Calculated properties

Compound & Symmetry & Method & Remark & Result & expt. \\
\hline
V2OF5 & C2 & r2SCAN+U & - & electron effective mass m* 16.00 m_e & - \\
Mg3Ag4Zn4 & I4/mmm & r²SCAN & - & reflectivity (450 nm) 70 %; reflectivity (550 nm) 68 %; reflectivity (633 nm) 67 %; reflectivity (650 nm) 67 % & - \\
PoS₂ & No. 12 & r2SCAN+rVV10 & - & avg. Bader charge (Po) 0.75 e; avg. Bader charge (S) -0.38 e & - \\
P₄O₇Se & No. 2 & r2SCAN+rVV10 & - & ΔE_hull 101 meV atom⁻¹; E_coh 4.75 eV/atom; volumetric mass density 2.79 g cm⁻³ & - \\
PtTi₂Si₂ & No. 12 & r²SCAN & - & imaginary part of the interband dielectric function at 0.5 eV 55; imaginary part of the interband dielectric function at 0.75 eV 43; imaginary part of the interband dielectric function at 1 eV 36; imaginary part of the interband dielectric function at 1.25 eV 35; imaginary part of the interband dielectric function at 1.5 eV 24; imaginary part of the interband dielectric function at 2 eV 21 & - \\
SnBeSb₂ & No. 122 & r2SCAN+rVV10 & - & formation energy from the elements -0.03 eV/atom & - \\
VK₂Br₅ & No. 5 & r2SCAN+U+rVV10 & - & formation energy from the elements -1.46 eV/atom & - \\
PtY₈Se₄S₃ & No. 166 & r²SCAN & - & mean atomic volume 23.2 Å3/atom & - \\
GeS & No. 129 & r2SCAN+rVV10 & - & band-gap shift per unit pressure -192 meV/GPa; calculated slope of E_g versus the natural logarithm of volume 4.82 eV; calculated derivative of the smallest direct gap with respect to ln V 4.83 eV; bulk modulus of elasticity 25.1 GPa & GeS (alpha-SnS type, Pnma): bulk modulus = 40.7 GPa \\
Ga₅Ag & No. 123 & r²SCAN & - & Ag 4d electron count per atom (filled states) 9.8; Ag 4d-band center vs. E_F (occupied states) -5.37 eV; Ga 4s electron count per atom (filled states) 1.2; Ga 4s-band center vs. E_F (occupied states) -5.42 eV; Ga 4p electron count per atom (filled states) 1.9; Ga 4p-band center vs. E_F (occupied states) -4.46 eV & - \\
V5Ga5Al2 & C2/m & r²SCAN & - & avg. Bader charge (V) 0.48 e; avg. Bader charge (Ga) -0.69 e; avg. Bader charge (Al) 0.52 e & - \\
Cs3La2DySe6 & C2/m & HSE06 & 4f levels left out & calculated smallest direct gap 3.07 eV & - \\
HfZrN & P3m1 & r²SCAN & - & Hf 5d electron count per atom (filled states) 2.7; Hf 5d-band center vs. E_F (occupied states) -2.21 eV; Zr 4d electron count per atom (filled states) 2.8; Zr 4d-band center vs. E_F (occupied states) -2.00 eV; N 2p electron count per atom (filled states) 4.1; N 2p-band center vs. E_F (occupied states) -5.08 eV & - \\
Ir₂RuCo & No. 123 & r²SCAN & - & distance between the nearest cobalt and iridium atoms 2.60 Å; distance between the nearest ruthenium and iridium atoms 2.68 Å & - \\
ErNiAl & P-62m & r²SCAN & - & imaginary part of the interband dielectric function at 3 eV 13; imaginary part of the interband dielectric function at 5 eV 7.0 & - \\
C₁₃H₉N₃O₆S₂ & No. 2 & r2SCAN+rVV10 & - & electron effective mass m_e* (7° off the b-axis) 4.2 m_e; effective electron mass at 23° to the [101] direction 7.2 m_e; effective electron mass at 22° to the [10−1] direction 10 m_e & - \\